| Formula | Symmetry | lab value | Method | Magnetization M [μB/atom] |
|---|---|---|---|---|
| AlFeO3 | R32, rhombohedral | AlFeO3 (orthorhombic, Pna21): saturation moment per atom = 0.08 μB (powder, approximate, spontaneous magnetization per Fe) | r2SCAN+U | 0.00 |
| NbTlCl6 | C2/c, monoclinic | - | PBE | 0.00 |